Calculated properties

Crystal; Space group; Method; Remark; Result
RhAg12Au7Zn8; R3m; r²SCAN; -; volume 16.4 Å³/atom
tetragonal GdAg8Hg16Ga7S32; P-42m; HSEsol; the magnetic order is undecided; "largest atomic moment 6.97 μB; magnetisation 0.05 T"